Relaxed structures from a DFT study of S on O's site in HfZrO4 (P21)

They can include metastable forms and reference structures, such as a clean host or a free molecule. Learned potentials proposed many of the starting structures, and made any amorphous part.

A periodic cell (Hf32O127SZr32, charge +5, atomic moments summing to 0.7 μB), relaxed in r2SCAN:
192
Lattice="10.1016 -10.1551 -0.0009 -10.1016 -10.1551 0.0009 -10.097 0 -10.5312" pbc="T T T"
Hf -13.977 -15.239 -10.385
Hf -8.92 -15.244 -10.405
Hf -13.94 -10.175 -10.355
Hf -3.915 -10.115 -10.379
Hf -14.005 -5.116 -10.356
Hf -8.957 -5.08 -10.408
Hf -8.92 -10.178 -10.345
O -7.935 -6.901 -9.864
O -7.852 -17.031 -9.831
O -12.943 -11.979 -9.828
O -7.887 -11.983 -9.8
O -12.939 -6.894 -9.836
O -2.866 -6.848 -9.842
O -7.878 -1.912 -9.7
O -2.598 -11.737 -9.581
O -10.3 -14.035 -9.335
O -5.272 -13.972 -9.319
O -15.349 -8.889 -9.28
O -10.283 -8.872 -9.334
O -5.273 -8.886 -9.328
O -5.244 -3.821 -9.307
O -10.211 -3.578 -9.263
O -10.32 -16.678 -9.181
O -0.014 -10.506 -9.16
O -10.298 -6.261 -9.152
O -5.205 -16.498 -9.123
O -10.266 -11.455 -9.1
O -15.291 -11.439 -9.108
O -5.183 -11.423 -9.147
O -5.252 -6.349 -9.147
O -7.982 -19.582 -8.749
O -2.874 -14.493 -8.659
O -2.907 -9.297 -8.686
O -7.882 -4.531 -8.67
O -7.989 -14.655 -8.583
O -13 -14.549 -8.613
O -12.989 -9.474 -8.589
O -7.944 -9.45 -8.596
Zr -8.79 -17.528 -8.074
Zr -3.984 -12.758 -8.058
Zr -13.905 -12.714 -8.06
Zr -13.912 -7.598 -8.061
Zr -8.923 -7.587 -8.075
Zr -3.908 -7.577 -8.068
Zr -8.914 -12.737 -8.038
S 1.139 -10.321 -7.855
Zr -1.639 -10.46 -7.753
Zr -8.614 -2.874 -7.818
Zr -11.314 -15.264 -7.743
Zr -6.212 -15.215 -7.709
Zr -11.248 -10.159 -7.717
Zr -6.256 -10.158 -7.724
Zr -16.072 -10.149 -7.654
Zr -11.306 -5.061 -7.703
Zr -6.155 -5.127 -7.711
O 0.115 -9.016 -7.333
O -7.135 -17.03 -7.159
O -12.216 -12.011 -7.187
O -7.188 -12.036 -7.187
O -12.224 -6.914 -7.179
O -7.197 -6.92 -7.17
O -2.186 -6.899 -7.177
O -2.291 -12.202 -7.062
O -7.049 -1.77 -7.137
O -9.923 -14.031 -6.67
O -4.872 -8.89 -6.671
O -4.861 -13.979 -6.637
O -14.868 -8.866 -6.594
O -9.888 -8.891 -6.647
O -9.967 -3.829 -6.591
O -4.86 -3.809 -6.633
O -9.881 -16.609 -6.484
O -4.827 -16.5 -6.466
O -14.844 -11.398 -6.459
O -9.881 -6.35 -6.475
O -4.861 -6.344 -6.454
O -9.869 -11.457 -6.437
O -4.856 -11.433 -6.449
O -0.03 -11.394 -6.373
O -7.398 -4.157 -6.141
O -7.255 -14.49 -5.966
O -2.234 -9.441 -6.045
O 2.866 -9.358 -6.035
O -2.197 -4.352 -5.992
O -2.191 -14.578 -5.918
O -7.237 -9.453 -5.936
O -12.241 -9.441 -5.938
Hf -6.173 -17.764 -5.396
Hf -11.267 -12.718 -5.441
Hf -6.233 -12.707 -5.41
Hf -11.243 -7.625 -5.417
Hf -6.233 -7.648 -5.43
Hf -1.251 -7.641 -5.45
Hf -6.132 -2.526 -5.409
Hf -1.219 -12.761 -5.32
Hf -8.918 -15.262 -5.102
Hf -3.874 -15.263 -5.067
Hf -8.928 -10.166 -5.064
Hf -3.909 -10.168 -5.066
Hf -8.936 -5.103 -5.068
Hf -3.864 -5.076 -5.087
Hf 1.286 -10.279 -5.039
Hf -13.891 -10.15 -5.036
O 2.237 -12.002 -4.558
O -2.821 -6.859 -4.562
O 2.241 -6.861 -4.57
O -2.846 -17.072 -4.541
O -7.875 -11.961 -4.488
O -2.844 -11.916 -4.497
O -7.879 -6.862 -4.544
O -2.824 -1.816 -4.538
O -0.101 -8.925 -4.29
O -5.255 -3.838 -4.068
O -0.192 -3.839 -4.075
O -5.251 -13.975 -4.044
O -0.182 -13.993 -4.013
O -10.288 -8.899 -4.006
O -5.231 -8.892 -4.043
O 4.874 -8.896 -4.035
O -5.225 -16.515 -3.86
O -0.172 -16.519 -3.867
O 4.883 -11.437 -3.865
O -5.209 -6.364 -3.867
O -0.184 -6.394 -3.897
O -10.285 -11.451 -3.829
O -0.123 -11.467 -3.793
O -5.241 -11.436 -3.828
O -7.945 -14.519 -3.359
O 2.191 -14.535 -3.377
O 2.201 -9.475 -3.368
O -2.828 -9.401 -3.398
O -2.876 -19.613 -3.294
O -2.881 -14.508 -3.341
O -7.922 -9.433 -3.311
O -2.888 -4.378 -3.348
Zr -3.892 -17.775 -2.799
Zr -8.955 -12.75 -2.824
Zr -3.866 -12.708 -2.769
Zr -8.899 -7.623 -2.776
Zr -3.847 -7.608 -2.797
Zr 1.195 -7.648 -2.842
Zr -3.884 -2.559 -2.794
Zr 1.211 -12.725 -2.741
Zr -6.245 -15.255 -2.472
Zr -1.169 -15.213 -2.477
Zr -1.188 -10.199 -2.472
Zr -6.168 -10.103 -2.477
Zr -6.226 -5.092 -2.478
Zr -1.181 -5.143 -2.519
Zr -11.288 -10.175 -2.429
Zr 3.892 -10.159 -2.443
O -2.166 -17.043 -1.922
O -2.164 -11.988 -1.89
O 2.914 -11.986 -1.919
O -7.193 -6.898 -1.899
O -2.149 -6.929 -1.925
O 2.884 -6.927 -1.941
O -2.26 -1.807 -1.849
O -7.462 -11.715 -1.685
O 0.17 -8.918 -1.474
O -4.901 -13.971 -1.388
O 0.188 -13.986 -1.389
O -4.787 -8.883 -1.385
O 5.244 -8.896 -1.38
O 0.128 -3.876 -1.414
O -4.878 -3.823 -1.39
O -9.87 -8.952 -1.271
O -4.871 -16.509 -1.209
O 0.197 -16.521 -1.232
O 0.207 -11.456 -1.16
O -4.906 -11.44 -1.194
O 5.259 -11.437 -1.175
O 0.209 -6.384 -1.229
O -4.828 -6.348 -1.217
O 0.065 -1.404 -1.197
O 2.804 -4.28 -0.752
O -2.207 -14.5 -0.713
O 2.827 -14.478 -0.716
O -2.176 -9.45 -0.693
O 2.844 -9.437 -0.708
O 7.911 -9.369 -0.68
O -7.123 -9.328 -0.715
O -2.241 -4.367 -0.721
Hf -1.27 -17.733 -0.286
Hf -8.618 -10.505 -0.26
Hf 3.86 -12.695 -0.182
Hf -6.151 -7.587 -0.174
Hf -1.161 -7.641 -0.19
Hf 3.838 -7.629 -0.171
Hf -1.292 -2.682 -0.208
Hf -6.186 -12.747 -0.129
Hf -1.159 -12.713 -0.146

A periodic cell (Hf16O63SZr16, charge +6), relaxed in r2SCAN with forces of up to 0.16 eV/Å left:
96
Lattice="-0.0046 0 10.5321 10.0993 0 5.2652 -0.0023 10.1551 5.266" pbc="T T T"
O 2.133 0.93 1.785
Zr 1.341 3.028 2.373
S 1.286 0.249 2.913
O 0.077 1.211 2.901
O 2.977 3.31 3.427
O 5.024 1.296 3.888
O 0.04 6.211 3.901
O 0.194 3.7 4.041
O 2.096 0.732 4.15
Hf 3.942 2.713 5.188
Hf 6.175 0.071 5.429
Hf 1.112 5.1 5.439
O 7.202 3.334 5.944
O 2.207 3.379 5.96
O 2.366 8.476 6.139
O 4.81 1.317 6.443
O 4.83 6.376 6.456
O 4.847 3.882 6.628
O 2.241 0.78 7.081
O 7.198 0.87 7.102
O 7.213 5.829 7.147
O 2.135 5.897 7.117
Zr 1.173 2.575 7.688
Zr 6.219 2.633 7.714
Zr 6.266 7.58 7.749
Zr 1.176 7.678 7.738
Zr 8.845 5.012 8.023
Zr 3.809 5.138 8.043
Zr 4.086 10.052 7.965
Zr 3.937 0.087 8.066
O 2.87 3.31 8.551
O 7.894 3.285 8.647
O 2.882 8.417 8.702
O 7.81 8.445 8.727
O 5.304 1.311 9.112
O 0.174 6.43 9.112
O 5.174 6.39 9.141
O 0.158 1.216 9.209
O 0.17 3.841 9.21
O 5.222 3.866 9.273
O 5.255 8.935 9.307
O 0.019 9.009 9.471
O 7.958 0.721 9.738
O 2.903 0.884 9.742
O 2.8 5.877 9.803
O 7.776 5.897 9.767
Hf 3.907 2.594 10.291
Hf 3.869 7.614 10.341
Hf 8.816 2.537 10.378
Hf 8.811 7.593 10.358
Hf 1.126 5.097 10.566
Hf 6.278 0.023 10.665
Hf 6.167 5.088 10.67
O 2.193 3.313 11.103
Hf 1.098 9.852 11.081
O 7.2 3.291 11.216
O 2.206 8.17 11.426
O 7.365 8.598 11.456
O 9.895 1.221 11.682
O 4.824 1.254 11.705
O 9.882 6.468 11.749
O 4.768 6.344 11.757
O 9.983 9.14 11.818
O 4.836 3.808 11.912
O 9.877 3.85 11.877
O 4.832 8.905 11.892
O 7.18 0.768 12.424
O 7.169 5.848 12.382
O 1.993 5.404 12.524
Zr 6.168 2.558 12.973
Zr 6.111 7.579 12.967
Zr 1.205 7.356 13.166
Zr 8.522 9.807 13.183
Zr 3.902 5.083 13.326
Zr 8.897 5.177 13.273
Zr 8.822 0 13.363
O 7.889 3.326 13.802
O 7.83 8.125 13.963
O 2.619 8.668 14.103
O 5.191 6.368 14.414
O 5.267 3.861 14.572
O 0.1 8.698 14.564
O 5.2 8.909 14.562
O 2.669 6.083 14.919
O 7.807 0.87 15.052
O 7.939 5.752 15.099
Hf 8.79 2.654 15.441
Hf 1.407 9.841 15.532
Hf 3.908 7.621 15.636
Hf 8.892 7.548 15.719
Hf 6.232 5.125 15.947
O 7.292 8.412 16.548
O 9.918 6.274 17.013
O 9.809 3.682 17.069
O 4.971 8.877 17.177
O 9.895 8.754 17.383

A periodic cell (Hf32O127SZr32, charge +6), relaxed in r2SCAN:
192
Lattice="10.1016 -10.1551 -0.0009 -10.1016 -10.1551 0.0009 -10.097 0 -10.5312" pbc="T T T"
Hf -13.984 -15.265 -10.381
Hf -8.952 -15.237 -10.434
Hf -13.926 -10.201 -10.379
Hf -3.927 -10.115 -10.368
Hf -8.961 -5.072 -10.358
Hf -8.93 -10.201 -10.331
Hf -13.979 -5.115 -10.335
O -7.864 -17.023 -9.922
O -12.918 -11.978 -9.802
O -7.909 -12.033 -9.771
O -12.951 -6.912 -9.811
O -2.893 -6.883 -9.846
O -7.911 -6.84 -9.81
O -7.746 -1.784 -9.671
O -2.698 -11.77 -9.592
O -10.281 -14.016 -9.316
O -5.31 -13.993 -9.287
O -0.095 -11.206 -9.28
O -15.346 -8.957 -9.333
O -10.297 -8.894 -9.326
O -5.275 -8.893 -9.317
O -5.233 -3.841 -9.32
O -10.294 -3.707 -9.295
O -10.361 -16.637 -9.214
O -5.219 -16.543 -9.104
O -15.222 -11.508 -9.123
O -10.269 -11.455 -9.069
O -5.222 -11.433 -9.148
O -5.266 -6.353 -9.131
O -10.297 -6.309 -9.133
O -7.948 -19.437 -8.786
O -2.881 -9.32 -8.682
O -12.976 -14.57 -8.626
O -2.919 -14.535 -8.604
O -13.033 -9.498 -8.566
O -7.949 -9.459 -8.595
O -7.948 -4.323 -8.606
O -8.079 -14.91 -8.497
Zr -8.726 -17.305 -8.129
Zr -3.998 -12.764 -8.053
Zr -8.933 -7.614 -8.055
Zr -3.918 -7.578 -8.06
Zr -13.865 -12.779 -8.037
Zr -8.943 -12.738 -8.009
Zr -13.925 -7.638 -8.05
Zr -8.901 -2.555 -8.03
Zr -1.576 -10.558 -7.893
Zr -16.055 -10.306 -7.791
Zr -11.314 -15.271 -7.717
Zr -6.183 -15.236 -7.682
Zr -11.267 -10.16 -7.714
Zr -6.26 -10.168 -7.715
S 1.31 -9.956 -7.671
O 0.096 -8.989 -7.669
Zr -11.286 -5.06 -7.713
Zr -6.253 -5.095 -7.724
O -7.189 -12.073 -7.186
O -12.22 -11.999 -7.165
O -12.245 -6.92 -7.18
O -7.225 -6.921 -7.173
O -2.189 -6.897 -7.164
O -7.076 -17.078 -7.111
O -2.247 -12.239 -7.095
O -7.172 -1.782 -7.107
O -4.867 -8.9 -6.671
O -4.88 -3.821 -6.654
O -9.934 -14.034 -6.638
O -4.848 -13.979 -6.605
O -15.154 -8.904 -6.599
O -9.928 -8.897 -6.629
O -9.91 -3.767 -6.639
O -14.887 -11.433 -6.484
O -4.847 -11.438 -6.459
O 0.211 -6.467 -6.469
O -4.871 -6.35 -6.457
O -9.904 -6.339 -6.474
O -4.779 -16.489 -6.445
O -9.87 -11.46 -6.448
O 2.117 -9.456 -6.429
O 0.01 -11.338 -6.348
O -2.173 -9.463 -6.076
O -12.346 -9.394 -5.962
O -7.258 -4.337 -5.957
O -2.233 -4.332 -5.998
O -2.147 -14.585 -5.907
O -7.241 -14.525 -5.945
O -7.25 -9.459 -5.947
Hf -11.277 -12.715 -5.421
Hf -6.228 -12.709 -5.402
Hf -1.294 -7.656 -5.437
Hf -11.27 -7.614 -5.416
Hf -6.234 -7.639 -5.435
Hf -6.186 -2.598 -5.416
Hf -6.103 -17.636 -5.331
Hf -1.211 -12.792 -5.328
Hf -8.932 -15.271 -5.08
Hf -3.844 -15.22 -5.052
Hf -8.941 -10.161 -5.066
Hf -3.873 -10.157 -5.098
Hf -8.916 -5.119 -5.085
Hf -3.896 -5.078 -5.093
Hf -13.947 -10.177 -5.041
Hf 1.103 -10.431 -4.771
O -2.839 -6.864 -4.559
O 2.238 -6.887 -4.569
O -2.857 -17.047 -4.52
O 2.215 -12.082 -4.479
O -7.883 -11.962 -4.498
O -2.835 -11.928 -4.518
O -7.907 -6.917 -4.547
O -2.855 -1.806 -4.537
O -0.179 -8.945 -4.184
O -5.234 -8.892 -4.061
O 4.838 -8.878 -4.054
O -0.208 -3.846 -4.057
O -5.255 -13.969 -4.03
O -0.166 -14.016 -4.027
O -10.322 -8.907 -4.001
O -5.254 -3.833 -4.04
O -5.22 -16.484 -3.852
O -0.186 -16.54 -3.866
O -10.317 -11.451 -3.879
O 4.845 -11.437 -3.866
O -5.218 -6.361 -3.864
O -0.182 -6.391 -3.868
O -5.235 -11.43 -3.843
O -0.174 -11.54 -3.688
O -2.845 -9.407 -3.395
O 2.248 -9.442 -3.44
O -2.924 -19.62 -3.304
O 2.156 -14.614 -3.302
O -7.956 -14.536 -3.35
O -2.87 -14.479 -3.344
O -7.958 -9.463 -3.306
O -2.893 -4.38 -3.339
Zr -8.974 -12.743 -2.851
Zr -3.893 -17.784 -2.786
Zr -3.879 -12.691 -2.778
Zr -8.897 -7.627 -2.779
Zr -3.856 -7.606 -2.792
Zr 1.176 -7.628 -2.814
Zr -3.893 -2.562 -2.784
Zr 1.244 -12.827 -2.659
Zr -1.182 -15.237 -2.499
Zr -11.308 -10.158 -2.456
Zr -6.185 -10.108 -2.493
Zr -6.212 -5.108 -2.458
Zr -1.192 -5.113 -2.47
Zr -6.266 -15.242 -2.449
Zr -1.239 -10.181 -2.404
Zr 3.897 -10.161 -2.42
O -2.181 -17.055 -1.923
O 2.893 -11.954 -1.879
O -7.172 -6.923 -1.921
O -2.157 -6.918 -1.902
O 2.871 -6.919 -1.922
O -2.216 -11.954 -1.849
O -2.259 -1.795 -1.848
O -7.469 -11.743 -1.683
O -4.895 -13.979 -1.399
O 0.134 -14.012 -1.379
O -4.794 -8.895 -1.406
O 0.18 -8.923 -1.448
O 5.231 -8.893 -1.374
O -4.892 -3.818 -1.359
O 0.143 -3.848 -1.387
O 0.092 -1.384 -1.329
O -4.884 -16.517 -1.207
O 0.19 -16.528 -1.247
O -4.919 -11.445 -1.196
O 5.254 -11.429 -1.18
O -9.895 -8.95 -1.235
O 0.208 -6.372 -1.201
O -4.825 -6.349 -1.203
O 0.186 -11.477 -1.122
O -2.218 -14.52 -0.712
O 2.787 -14.436 -0.708
O -2.182 -9.422 -0.673
O 2.824 -9.428 -0.706
O 7.902 -9.385 -0.684
O -7.148 -9.344 -0.73
O -2.239 -4.315 -0.68
O 2.805 -4.283 -0.726
Hf -1.279 -17.732 -0.284
Hf -8.65 -10.527 -0.283
Hf 3.866 -12.689 -0.162
Hf -6.144 -7.615 -0.192
Hf -1.154 -7.619 -0.163
Hf -1.239 -2.568 -0.197
Hf -6.17 -12.775 -0.149
Hf -1.177 -12.733 -0.131
Hf 3.833 -7.62 -0.149

A periodic cell (Hf16O63SZr16, charge +6), relaxed in HSE06 with forces of up to 0.26 eV/Å left:
96
Lattice="-0.0046 0 10.5321 10.0993 0 5.2652 -0.0023 10.1551 5.266" pbc="T T T"
O 2.014 0.916 1.633
Zr 1.316 2.915 2.419
S 1.063 0.05 2.492
O 0.204 1.166 3.14
O 2.94 3.339 3.38
O 0.055 6.203 3.835
O 5.24 1.291 3.913
O 0.191 3.693 4.015
O 2.69 0.767 4.387
Hf 3.859 2.551 5.131
Hf 6.28 0.049 5.445
Hf 1.116 5.08 5.383
O 2.162 3.301 5.933
O 7.248 3.334 5.965
O 2.196 8.376 6.144
O 4.863 1.269 6.47
O 4.819 6.355 6.483
O 4.846 3.811 6.635
O 0.02 9.771 6.673
O 7.25 0.884 7.122
O 2.213 5.687 7.083
O 2.241 0.767 7.177
O 7.194 5.832 7.162
Zr 1.183 2.574 7.668
Zr 6.23 2.603 7.703
Zr 6.204 7.602 7.731
Zr 1.476 7.301 7.938
Zr 3.921 5.04 8.044
Zr 8.822 4.982 7.985
Zr 3.975 0.073 8.05
Zr 4.032 10.15 8.153
O 2.866 3.306 8.595
O 7.902 3.251 8.638
O 2.964 8.412 8.694
O 7.786 8.4 8.715
O 0.199 1.197 9.118
O 5.328 1.303 9.131
O 0.113 6.378 9.149
O 0.184 3.823 9.207
O 5.184 6.362 9.168
O 5.231 3.843 9.281
O 5.274 8.931 9.347
O 0.001 8.973 9.427
O 2.662 6.033 9.606
O 2.991 0.85 9.742
O 7.815 5.777 9.749
O 7.918 0.718 9.793
Hf 3.914 2.58 10.322
Hf 8.762 7.453 10.321
Hf 8.818 2.563 10.413
Hf 3.907 7.636 10.373
Hf 1.137 5.078 10.604
Hf 6.159 5.066 10.699
Hf 6.185 0.015 10.751
Hf 1.256 9.999 10.89
O 7.193 3.296 11.246
O 2.239 3.365 11.186
O 2.244 8.271 11.391
O 7.514 8.607 11.521
O 9.966 1.256 11.607
O 4.799 1.279 11.801
O 4.789 6.335 11.768
O 9.978 6.568 11.785
O 4.858 3.828 11.931
O 9.856 3.889 11.875
O 4.923 8.88 11.926
O 7.234 5.907 12.339
O 7.226 0.791 12.432
O 2.092 5.627 12.44
Zr 6.176 2.57 12.998
Zr 6.122 7.558 13.003
Zr 1.15 7.433 13.073
Zr 3.882 5.101 13.342
Zr 8.888 5.17 13.294
Zr 8.448 9.861 13.389
O 7.885 3.346 13.827
O 7.753 8.164 14.047
O 2.604 8.632 14.088
O 5.181 6.367 14.415
O 5.221 3.828 14.577
O 0.033 8.694 14.617
O 5.158 8.898 14.59
O 2.711 6.006 14.962
O 7.917 0.821 15.063
O 7.899 5.768 15.082
Hf 8.822 2.627 15.434
Hf 1.459 9.841 15.412
Hf 3.859 7.615 15.676
Hf 8.883 7.576 15.743
Hf 6.211 5.083 15.943
O 7.254 8.426 16.602
O 9.894 6.263 17.01
O 9.862 3.667 17.089
O 4.866 8.899 17.229
O 9.959 8.804 17.331
Zr 8.844 10.102 18.592

A periodic cell (Hf16O63SZr16, charge +5, net moment 1 μB), relaxed in HSE06 with forces of up to 0.19 eV/Å left:
96
Lattice="-0.0046 0 10.5321 10.0993 0 5.2652 -0.0023 10.1551 5.266" pbc="T T T"
O 2.098 0.767 1.783
Zr 1.281 2.789 2.446
Zr 4.06 0.026 2.889
O 0.123 1.139 3.205
O 2.91 3.328 3.364
O 0.084 6.221 3.828
O 5.296 1.309 3.905
O 0.193 3.694 4.014
O 2.851 0.801 4.516
Hf 3.865 2.565 5.128
Hf 6.264 0.067 5.444
Hf 1.125 5.086 5.389
O 2.169 3.307 5.943
O 7.236 3.33 5.958
O 2.178 8.293 6.091
O 4.86 1.29 6.485
O 4.829 6.36 6.473
O 4.848 3.83 6.647
O 7.227 0.902 7.118
O 2.209 5.703 7.085
O 2.209 0.764 7.188
O 7.21 5.839 7.153
Zr 1.173 2.572 7.669
Zr 6.207 2.613 7.711
Zr 6.202 7.607 7.724
Zr 1.451 7.34 7.942
S 1.114 10.037 7.934
Zr 8.846 4.992 7.986
Zr 3.901 5.055 8.044
Zr 3.938 0.075 8.05
O 2.849 3.317 8.614
O 7.889 3.274 8.627
O 2.989 8.424 8.676
O 7.805 8.392 8.68
O 0.193 1.209 9.114
O 5.295 1.306 9.132
O 0.177 3.815 9.224
O 0.112 6.352 9.151
O 5.185 6.363 9.152
O 5.217 3.848 9.286
O 5.292 8.933 9.351
O 2.666 6.034 9.623
O 7.829 5.798 9.745
O 7.888 0.728 9.779
O 2.961 0.838 9.778
Hf 3.899 2.578 10.329
Hf 8.775 7.481 10.309
Hf 8.822 2.544 10.377
Hf 3.909 7.648 10.371
Hf 1.144 5.063 10.624
Hf 6.184 0.014 10.737
Hf 6.172 5.072 10.689
Hf 1.269 10.038 10.815
O 2.22 3.322 11.224
O 7.207 3.299 11.232
O 2.239 8.318 11.352
O 7.489 8.603 11.492
O 9.971 1.263 11.585
O 4.808 6.342 11.745
O 4.813 1.292 11.8
O 9.96 6.566 11.781
O 4.858 3.829 11.918
O 9.859 3.884 11.877
O 4.911 8.89 11.933
O 10.063 9.857 11.906
O 7.231 5.894 12.346
O 7.234 0.79 12.424
O 2.139 5.722 12.399
Zr 6.194 2.583 12.983
Zr 1.149 7.487 13.044
Zr 6.128 7.563 13
Zr 3.866 5.096 13.325
Zr 8.894 5.163 13.286
Zr 8.464 9.893 13.339
O 7.894 3.337 13.829
O 7.757 8.181 14.018
O 2.609 8.627 14.081
O 5.177 6.365 14.392
O 5.218 3.835 14.563
O 0.04 8.723 14.605
O 5.154 8.903 14.585
O 10.065 8.936 14.698
O 2.744 5.95 14.971
O 7.924 0.803 15.066
O 7.884 5.769 15.067
Hf 8.818 2.609 15.442
Hf 1.426 9.844 15.508
Hf 3.853 7.604 15.657
Hf 8.858 7.561 15.729
Hf 6.204 5.083 15.938
O 7.236 8.418 16.58
O 9.894 6.254 17.003
O 9.868 3.636 17.111
O 4.859 8.908 17.228
O 9.952 8.816 17.301
Zr 8.862 10.111 18.58

A periodic cell (Hf16O63SZr16, charge +6), relaxed in DD-RSH-CAM with forces of up to 0.15 eV/Å left:
96
Lattice="-0.0046 0 10.5321 10.0993 0 5.2652 -0.0023 10.1551 5.266" pbc="T T T"
O 1.996 0.915 1.624
Zr 1.313 2.901 2.433
S 1.058 0.055 2.469
O 0.204 1.149 3.127
O 2.909 3.373 3.405
O 0.045 6.19 3.821
O 5.231 1.278 3.897
O 0.182 3.68 4.023
O 2.692 0.785 4.381
Hf 3.854 2.533 5.132
Hf 6.293 0.033 5.447
Hf 1.129 5.071 5.378
O 2.181 3.316 5.956
O 7.269 3.357 5.988
O 2.212 8.396 6.15
O 4.88 1.254 6.461
O 4.847 6.342 6.464
O 4.867 3.797 6.657
O 0.025 9.771 6.678
O 7.271 0.9 7.109
O 2.251 5.721 7.055
O 7.227 5.862 7.133
O 2.258 0.783 7.155
Zr 1.185 2.562 7.667
Zr 6.234 2.584 7.713
Zr 6.215 7.585 7.739
Zr 1.486 7.287 7.941
Zr 3.971 0.061 8.044
Zr 3.92 5.022 8.036
Zr 8.82 4.976 7.977
Zr 4.03 10.125 8.161
O 2.839 3.335 8.615
O 7.881 3.275 8.653
O 2.945 8.42 8.715
O 7.762 8.42 8.745
O 0.185 1.183 9.096
O 5.311 1.29 9.117
O 5.168 6.348 9.146
O 0.106 6.369 9.13
O 0.165 3.814 9.221
O 5.215 3.83 9.295
O 5.253 8.924 9.369
O 2.647 6.042 9.59
O 2.963 0.863 9.714
O 7.793 5.796 9.721
O 7.898 0.74 9.777
Hf 3.903 2.566 10.322
Hf 8.76 7.439 10.327
Hf 8.811 2.561 10.42
Hf 3.9 7.621 10.377
Hf 1.141 5.069 10.602
Hf 6.166 5.053 10.694
Hf 1.255 9.996 10.882
O 2.252 3.372 11.216
O 7.209 3.318 11.27
O 2.259 8.291 11.4
O 7.539 8.618 11.539
O 9.985 1.264 11.582
O 4.802 1.264 11.792
O 4.812 6.322 11.752
O 9.999 6.552 11.767
O 4.869 3.814 11.946
O 9.871 3.882 11.889
O 4.945 8.865 11.951
O 7.267 5.937 12.313
O 7.244 0.815 12.418
O 2.123 5.67 12.413
Zr 6.177 2.557 13.001
Zr 6.132 7.542 13.011
Zr 1.151 7.428 13.072
Zr 3.878 5.09 13.33
Zr 8.887 5.158 13.289
Zr 8.445 9.865 13.395
O 7.861 3.369 13.847
O 7.708 8.212 14.082
O 2.589 8.643 14.089
O 5.169 6.354 14.392
O 5.204 3.814 14.59
O 0.021 8.685 14.631
O 5.127 8.892 14.618
O 10.074 8.976 14.708
O 2.7 6.02 14.941
O 7.9 0.837 15.045
O 7.881 5.795 15.053
Hf 8.807 2.626 15.434
Hf 1.456 9.831 15.402
Hf 3.854 7.596 15.683
Hf 8.875 7.572 15.744
Hf 6.217 5.071 15.935
Hf 6.185 10.153 16.023
O 7.285 8.454 16.64
O 9.912 6.266 16.994
O 9.88 3.667 17.103
O 9.976 8.81 17.343
O 4.888 8.883 17.256
Zr 8.831 10.082 18.594

A periodic cell (Hf16O63SZr16, charge +5, net moment 1 μB), relaxed in DD-RSH-CAM with forces of up to 0.23 eV/Å left:
96
Lattice="-0.0046 0 10.5321 10.0993 0 5.2652 -0.0023 10.1551 5.266" pbc="T T T"
O 2.086 0.756 1.79
Zr 1.277 2.787 2.46
Zr 4.059 0.003 2.896
O 0.117 1.138 3.181
O 2.886 3.354 3.386
O 0.071 6.212 3.813
O 5.285 1.294 3.894
O 0.184 3.688 4.022
O 2.836 0.815 4.499
Hf 3.86 2.551 5.132
Hf 6.276 0.052 5.446
Hf 1.136 5.082 5.385
O 2.187 3.325 5.964
O 7.255 3.353 5.975
O 2.202 8.309 6.091
O 4.872 1.276 6.476
O 4.855 6.349 6.453
O 4.867 3.817 6.666
O 7.247 0.914 7.106
O 2.244 5.736 7.057
O 7.239 5.866 7.125
O 2.227 0.78 7.169
Zr 1.178 2.559 7.669
Zr 6.213 2.596 7.719
Zr 6.213 7.591 7.731
Zr 1.461 7.337 7.94
S 1.101 10.036 7.91
Zr 3.933 0.062 8.047
Zr 3.898 5.041 8.036
Zr 8.841 4.988 7.977
O 2.827 3.341 8.631
O 7.871 3.296 8.641
O 2.974 8.432 8.698
O 7.785 8.41 8.707
O 0.176 1.199 9.093
O 5.276 1.299 9.117
O 0.107 6.35 9.131
O 5.168 6.352 9.13
O 0.161 3.809 9.233
O 5.204 3.835 9.296
O 5.275 8.924 9.373
O 2.652 6.045 9.605
O 7.805 5.813 9.718
O 7.866 0.752 9.768
O 2.937 0.851 9.757
Hf 3.891 2.566 10.33
Hf 8.769 7.465 10.317
Hf 8.818 2.543 10.382
Hf 3.902 7.631 10.376
Hf 1.15 5.058 10.616
Hf 6.176 5.059 10.681
Hf 1.264 10.03 10.806
O 2.23 3.328 11.249
O 7.223 3.319 11.254
O 2.252 8.334 11.363
O 7.515 8.616 11.508
O 9.988 1.27 11.563
O 4.83 6.328 11.731
O 4.815 1.276 11.792
O 9.979 6.551 11.764
O 4.87 3.817 11.932
O 9.878 3.881 11.89
O 10.088 9.839 11.939
O 4.929 8.877 11.954
O 7.263 5.922 12.319
O 7.25 0.811 12.412
O 2.163 5.748 12.374
Zr 6.193 2.567 12.986
Zr 1.151 7.477 13.043
Zr 6.138 7.552 13.004
Zr 3.861 5.083 13.313
Zr 8.897 5.155 13.281
Zr 8.457 9.9 13.353
O 7.872 3.358 13.844
O 7.716 8.223 14.051
O 2.589 8.637 14.081
O 5.166 6.353 14.367
O 5.205 3.822 14.575
O 0.027 8.711 14.623
O 5.126 8.896 14.611
O 10.034 8.938 14.722
O 2.731 5.968 14.946
O 7.867 5.794 15.039
O 7.91 0.821 15.053
Hf 8.808 2.613 15.442
Hf 1.431 9.828 15.492
Hf 3.853 7.585 15.661
Hf 8.852 7.556 15.732
Hf 6.212 5.072 15.93
Hf 6.181 10.153 16.007
O 7.263 8.445 16.612
O 9.911 6.253 16.988
O 9.883 3.641 17.122
O 9.969 8.819 17.323
O 4.882 8.895 17.256
Zr 8.85 10.093 18.585
